Simulation summary

A neutral Ti vacancy in ε-Ti2N in P42/mnm (24-atom cell) was studied in PBE, where its electronic DOS in a window of about ±0.4 eV centered on the Fermi energy equals 0.629 states/eV per atom.
Within PBEsol, famatinite Cu$_3$S$_4$Sb is found to have an electronic DOS in a window of about ±0.4 eV centered on the Fermi energy of 0.320 states/eV per atom.
Hf$_2$Te$_8$TiZr in P2/m, monoclinic was studied in PBE+D3(BJ) (remark: doubtful: the average over energy may be far from the value at the Fermi level itself, and can even change the other way), where its electronic DOS in a window of about ±0.4 eV centered on the Fermi energy equals 0.348 states/eV per atom.
Zr substituting for Ca in LiCa2Mg in Fm-3m (1 in 16) was studied in PBE, where its electronic DOS in a window of about ±0.4 eV centered on the Fermi energy equals 0.938 states/eV per atom.
Within LDA, IrO$_4$W in P2$_1$/c, monoclinic is found to have an electronic DOS in a window of about ±0.4 eV centered on the Fermi energy of 0.481 states/eV per atom.
A neutral vacant P site in AsNbPTa in Imm2, orthorhombic (36-atom supercell) was studied in PBEsol, where its electronic DOS in a window of about ±0.4 eV centered on the Fermi energy equals 0.319 states/eV per atom.
Within PBE, an Al dopant on a Si site (next to 2 Pd, 4 Pt and 2 Si) in GePdPt$_3$Si$_3$ in Pm, monoclinic (doped with 8.33% aluminum) is found to have an electronic DOS in a window of about ±0.4 eV centered on the Fermi energy of 0.261 states/eV per atom.
P substituting for C (next to 6 Ti) in NbTi3C4 in R-3m (1 in 16) was studied in SCAN, where its electronic DOS in a window of about ±0.4 eV centered on the Fermi energy equals 0.245 states/eV per atom.
A Sc dopant on a Ta site (site 3 of 3) in C$_6$Ta$_5$Zr in P$\bar{3}$m1, trigonal (doped with 20% scandium) was studied in vdW-DF-cx, where its electronic DOS in a window of about ±0.4 eV centered on the Fermi energy equals 0.268 states/eV per atom.
N$_2$SSc$_3$ in Immm, orthorhombic was studied in PBEsol, where its electronic DOS in a window of about ±0.4 eV centered on the Fermi energy equals 0.223 states/eV per atom and its excess enthalpy over a mechanical mixture of Fm$\bar{3}$m ScS and Fm$\bar{3}$m ScN equals 110.9 meV per atom.
Within PBE, a vanadium dopant on a Mo site in HfMoN$_2$ in P$\bar{6}$m2, hexagonal (doped with 25% vanadium) is found to have an electronic DOS in a window of about ±0.4 eV centered on the Fermi energy of 0.538 states/eV per atom.
Within r2SCAN+D3(BJ)-ATM+SOC, Hf$_2$N$_5$Ti$_2$Zr in C2/m, monoclinic is found to have an electronic DOS in a window of about ±0.4 eV centered on the Fermi energy of 0.383 states/eV per atom.
RbAsO3 in Pm-3m was studied in PBE, where its electronic DOS in a window of about ±0.4 eV centered on the Fermi energy equals 0.305 states/eV per atom.
Within PBE, Cu substituting for Ru (site 2 of 2) in NbRu3 in P4/mmm (under -1.6% of biaxial strain in the (001) plane, 16.7% Cu) is found to have an electronic DOS in a window of about ±0.4 eV centered on the Fermi energy of 0.977 states/eV per atom.
L12 Pd$_3$Pt was studied in PBEsol, where its electronic DOS in a window of about ±0.4 eV centered on the Fermi energy equals 1.556 states/eV per atom.
post-perovskite calcium iridate was studied in r2SCAN, where its electronic DOS in a window of about ±0.4 eV centered on the Fermi energy equals 0.308 states/eV per atom and its spin polarization around the Fermi energy equals -44.03 %.
Within r2SCAN, Si3C2Sn in P1 is found to have an electronic DOS in a window of about ±0.4 eV centered on the Fermi energy of 0.085 states/eV per atom.
Within PBEsol, GeSiTi$_2$ in P2$_1$/m, monoclinic is found to have an electronic DOS in a window of about ±0.4 eV centered on the Fermi energy of 0.452 states/eV per atom.
A two-dimensional (2D) nanosheet of Cl$_8$Ta$_3$ was studied in LDA (remark: doubtful: the average over energy may be far from the value at the Fermi level itself, and can even change the other way), where its electronic DOS in a window of about ±0.4 eV centered on the Fermi energy equals 0.248 states/eV per atom.
A neutral vacant Sn site in delta-AuSn in P6$_3$/mmc, hexagonal (32-atom supercell) was studied in PBEsol (remark: doubtful), where its electronic DOS in a window of about ±0.4 eV centered on the Fermi energy equals 0.368 states/eV per atom.
A neutral vacant Pt site in PtAs$_2$ (platinum diarsenide) in P$\bar{3}$m1, trigonal (27-atom supercell) was studied in PBE+D3(BJ), where its electronic DOS in a window of about ±0.4 eV centered on the Fermi energy equals 0.381 states/eV per atom.
A Sc dopant on a Hf site in Hf$_3$InN$_4$ in Pm$\bar{3}$m, cubic (sublattice concentration 1/24) was studied in r2SCAN (remark: doubtful), where its electronic DOS in a window of about ±0.4 eV centered on the Fermi energy equals 0.331 states/eV per atom.
A neutral Sr-on-Sn antisite in SrAg2Sn2 in I4/mmm (25-atom cell) was studied in PBE+D3(BJ), where its electronic DOS in a window of about ±0.4 eV centered on the Fermi energy equals 0.342 states/eV per atom.
Within PBEsol, a Zn dopant on a Ni site in B2 nickel monoaluminide in Pm$\bar{3}$m, cubic (sublattice concentration 1/16) is found to have an electronic DOS in a window of about ±0.4 eV centered on the Fermi energy of 0.392 states/eV per atom.